3C-carborundum, pair made of a B dopant on a C site and a P dopant on a Si site, 3C structure, 0 charge state, C3v site symmetry
functional: HSE06 at r²SCAN's lattice
mean separation of the defect's phosphorus atom from 3 neighbouring carbon atoms: 1.837 Å
boron–phosphorus bond distance in the defect center: 1.849 Å